| Crystal | Case | Theory | Remark | Result |
|---|---|---|---|---|
| (111) surface of silicon with one H atop every top-layer Si atom | etch step H2O2(g) → H2O (near the surface, with no covalent bond to it) + O (on its neighbour Si and the site's own Si), with the surface's Si-Si (the named bond) parted (the first reaction of H2O2 near the Si-Si back bond of (*Si)3SiH), 1.15 nm² surface cell | r2SCAN+rVV10 | - | ZPVE correction to the adsorption energy before reaction 0.03 eV; zero-point energy correction to the reaction energy, from separated reactants to product 0.04 eV |
| uncovered Ir(111) surface | etch step CHF3(g) → CHF2 (on 1 Ir) + F (on 1 Ir) (CHF3 breaking its C-F bond), 1.02 nm² surface cell | r2SCAN+rVV10 | - | ZPVE correction to the adsorption energy before reaction 0.01 eV; zero-point energy correction to the reaction energy, from separated reactants to product -0.04 eV |
| OH-terminated α-cristobalite SiO2(101), 4.9 single SiOH/nm² | reaction O-Zr(NEtMe)3* + H2O → O-Zr(NEtMe)2(OH)* + HNEtMe (co-reactant's ligand exchange; following O-H* + Zr(NEtMe)4 → O-Zr(NEtMe)3* + HNEtMe; the grafted Zr is bonded to one O and one OH of the surface), 1.63 nm² surface cell | r2SCAN+rVV10 | - | change in zero-point energy on adsorption, before reaction 0.13 eV; change in zero-point energy from the separated reactants to the separated products 0.11 eV |
| (10-10) surface of AlN with one NH2 group on each outermost aluminum atom and one hydrogen atom on each outermost nitrogen atom | reaction N-AlMeCl* + NH2 → N-AlCl(CH2)* + NH3 (hydrogen abstraction by a radical; following N-H* + AlMe2Cl → N-AlMeCl* + CH4; the grafted Al is bonded to one N and one NH2 of the surface), 0.93 nm² supercell | r2SCAN+rVV10 | no other adsorption site was searched | ZPE contribution to the adsorption energy of the intact reactant 0.04 eV |
| bare Ge(100) slab with p(2×2) dimer buckling | etch step SF4(g) → F (on 1 Ge) + SF3 (on 1 Ge) (SF4 breaking its S-F bond), 1.28 nm² surface cell | r2SCAN+rVV10 | - | change in zero-point energy upon adsorption, before reaction 0 eV; ZPE correction to the reaction energy (separated reactants → product) -0.01 eV |
| amorphous Al2O3 with 7.2 OH per nm² | etch step HBr(g) → Br (held as an anion, near the surface but with no covalent bond to it) + H (on 1 OH) (HBr splitting its H-Br bond, starting over Al and O), 1.11 nm² cell | r2SCAN+rVV10 | one patch of a glass that a learned potential made; the surface is metastable, as it has a lower form | ZPVE correction to the adsorption energy before reaction 0.05 eV; zero-point energy correction to the reaction energy, from separated reactants to product 0.15 eV |
| clean (-111) facet of m-HfO2 | ligand transfer O* + BF3 → O-BF2* + F*, which hands F to a top Hf atom (originally bonded to 6 O), 1.31 nm² surface cell | r2SCAN+rVV10 | - | ZPVE correction to the adsorption energy before reaction 0.05 eV; zero-point energy correction to the reaction energy, from separated reactants to product 0.04 eV |
| Ru(0001) surface, no adsorbates or surface termination groups | reaction MoO2Cl2 → MoO2Cl* + Cl* (dissociative adsorption), 1.01 nm² surface cell | r2SCAN+rVV10 | - | change in zero-point energy on adsorption, before reaction 0.01 eV; zero-point energy correction to the reaction energy from the separated reactants to the product 0.01 eV |
| bare Co(0001) | etch step HCl(g) → Cl (on 3 Co) + H (on 3 Co) (HCl breaking its H-Cl bond), 0.84 nm² cell | r2SCAN+rVV10 | - | ZPVE correction to the adsorption energy before reaction 0 eV; zero-point energy correction to the reaction energy, from separated reactants to product 0.03 eV |
| hydroxylated β-Ga2O3(010) surface (5.8 terminal OH nm⁻², 5.8 bridging OH nm⁻²) | reaction OH* + MeSO3H → O3SMe* + H2O (surface group's replacement), 1.37 nm² surface cell | r2SCAN+rVV10 | - | change in zero-point energy on adsorption, before reaction 0.03 eV; change in zero-point energy from the separated reactants to the separated products -0.06 eV |
| clean In2O3(111) surface of the bixbyite phase | ligand transfer O* + BBr3 → O-BBr2* + Br*, which hands Br to a top In atom (originally bonded to 5 O), 1.78 nm² surface cell | r2SCAN+rVV10 | - | ZPVE correction to the adsorption energy before reaction 0.03 eV |
| ZrF4(100) in the β phase | ligand transfer F* + AlCl(CH3)2 → CH3* + AlFCl(CH3), which hands CH3 to a top Zr atom (originally bonded to 6 F; already with 2 CH3 in place of as many F), 1.54 nm² surface cell | r2SCAN+rVV10 | - | ZPVE correction to the adsorption energy before reaction 0.06 eV |
| Mo(110), with half a layer of O in threefold hollows (2×1) | etch step HCl(g) → Cl (on 3 Mo) + H (on 1 O) (HCl splitting its H-Cl bond, starting over Mo and O), 1.12 nm² cell | r2SCAN+rVV10 | - | ZPVE correction to the adsorption energy before reaction 0.05 eV; zero-point energy correction to the reaction energy, from separated reactants to product 0.14 eV |
| unpassivated, adsorbate-free Si(001) surface, 2×1 | reaction SbH3(g) → SbH2* + H* (dissociative adsorption; SbH2 goes to the Ge atom and H to the Si atom) at neighbouring atoms of two dimers in one row (bare Si and bare Ge), 2.36 nm² surface cell | r2SCAN+rVV10 | the adsorbed state is at another site | change in zero-point energy on adsorption, before reaction 0.06 eV |
| GaN(0001), with three Cl for every four top Ga atoms | etch step *GaCl2 + HF(g) → *GaCl2-F + H (on 1 N) (HF splitting its H-F bond), 1.05 nm² cell | r2SCAN+rVV10 | the polar slab has an unscreened field | ZPVE correction to the adsorption energy before reaction 0.06 eV |
| bare (010) surface of α-MoO3 | ligand transfer O* + NbCl5 → O-NbCl4* + Cl*, which hands Cl to a top Mo atom (originally bonded to 6 O), 1.29 nm² surface cell | r2SCAN+rVV10 | the slab may be too thin | ZPVE correction to the adsorption energy before reaction 0.02 eV; zero-point energy correction to the reaction energy, from separated reactants to product 0.03 eV |